Compound  Space group  Case  Theory  Remark  Result
MnV3(PO4)4  Pm, No. 6  -  r2SCAN  -  shortest P–O bond length 1.50 Å; shortest V–O bond length 1.91 Å; shortest Mn–O bond length 1.92 Å
double perovskite Ca2InNbO6 (010) surface  -  O-terminated, with O beneath  r2SCAN  -  surface energy 1.41 J m-2
LaB2C2  P4/mbm  (101) surface, ending in La over BC and, on the other side, ending in BC over BC  r2SCAN  -  average surface energy of the two slab faces 1.70 J m-2; isotropic part of the mean tensile surface stress 1.0 N/m
AgCuInGaTe4  I-4, No. 82  Sn_In defect  r²SCAN+rVV10 with HSE06 band edges  -  trap level Et − Ev (+/0) 0.68 eV; trap depth Ec − Et (+/0) 0.43 eV; trap level Et − Ev (0/-) 1.01 eV; trap depth Ec − Et (0/-) 0.09 eV
InGa7N8  Cm  N on In's site  r²SCAN with HSE06 band edges  -  number of unpaired spins in charge state +2 0.00; number of unpaired spins in charge state +1 1; number of unpaired spins in charge state 0 0.00
chalcopyrite CuGaSe2  I-42d, No. 122  Ga_i defect  r²SCAN with HSE06 band edges  -  0–0 transition energy for electron capture starting from charge state +2 1.17 eV; reorganisation energy λ for electron capture by a centre of charge +2 0.14 eV; mean phonon energy of the q → q − 1 electron-capture transition with q = +2 18 meV; lower bound on the Huang–Rhys factor S for electron capture in charge state +2 8.0; classical barrier for nonradiative electron capture in the +2 charge state 1.86 eV; luminescence band maximum for radiative capture of an electron by the defect with charge +2 1.03 eV
Ba2LaAg5S6  C2/m, No. 12  Y_Ba defect  HSE06  -  trap level Et − Ev (+/-) 2.10 eV; trap depth Ec − Et (+/-) 0.16 eV
Zr(PO4)F  C2/c, No. 15  V_O defect, frac. coords [0.16, 0.01, 0.41], Wyckoff symbol 8f  r²SCAN with HSE06 band edges  -  zero-phonon energy for hole capture at a centre of charge -1 5.40 eV; lattice relaxation energy for hole capture by the -1 charge state 1.04 eV; ⟨ħω⟩ (h⁺ capture, initial q = -1) 87 meV; Huang–Rhys factor S (lower bound, hole capture, q = -1) 12.0; classical barrier height Eb for nonradiative h⁺ capture at q = -1 4.56 eV; emission peak energy for radiative hole capture in charge state -1 4.36 eV
Ba4AgAuO6  Cmcm  O vacancy, site 8f at 0 0.27 0.61, in the growth that favours it most  r²SCAN with HSE06 band edges  further charges may be stable  formation energy (EF = Eg/2) 1.11 eV
Cu3Si (101) surface  I4/mmm, No. 139  terminated by half a layer of Cu, with Cu, Cu and Si beneath  r2SCAN  -  work function Φ 4.68 eV
SiO2  Cc, No. 9  F_O defect, Wyckoff site 4a, (x, y, z) = (0.44, 0.44, 0.02), atomic chemical potentials minimizing the defect formation energy  r²SCAN with HSE06 band edges  -  ΔEf(q = +1) with the Fermi energy at the VBM -2.69 eV; ΔEf(q = 0) with the Fermi energy at the VBM 2.14 eV; ΔEf(q = -1) with the Fermi energy at the VBM 7.22 eV
Na6MnO4 (10-10) surface  P63mc, No. 186  Na-terminated, with 2 Na beneath  r²SCAN+U  -  local moment on the manganese atoms nearest the surface 3.90 Bohr magnetons